Simulation summary

Compound  Symmetry  Theory  Lightness (L*)  Colour parameter a*  b* (CIELAB color)  CIE 1976 a,b chroma
ZnSc2N  Cmcm  r2SCAN meta-GGA  72  4  2  4